At the HSE06 on r2SCAN geometries level, an In atom (bonded to 6 O at 2.15 to 2.24 Å) in amorphous form of InGaZnO4 (defect-free, quenched sample 1) (remark: such values missed their lab check, which had only other elements; a learned potential made the glass) shows a quadrupole coupling C_Q of ¹¹⁵In of -142 MHz.
According to r2SCAN, an In atom (neighbours O at 2.05, 2.05, 2.23 and 2.32 Å; H at 1.86 Å; nearest metal In at 3.14 Å; 1.86 Å from the defect) at an O vacancy holding two H (charge +2; as one H on metal and a hydroxyl; the missing O was bonded to 4 In; nearest metals In at 2.1 Å, In at 2.2 Å, In at 2.3 Å, In at 2.7 Å and In at 3.6 Å) in non-crystalline In–Ga–Zn oxide with [In]:[Ga]:[Zn] = 4:1:1 (remark: such values missed their lab check, which had only other elements; a learned potential made the glass; includes a lasting rearrangement of the glass) has a quadrupole coupling C_Q of ¹¹⁵In of -281 MHz and a field-gradient asymmetry η of 0.41.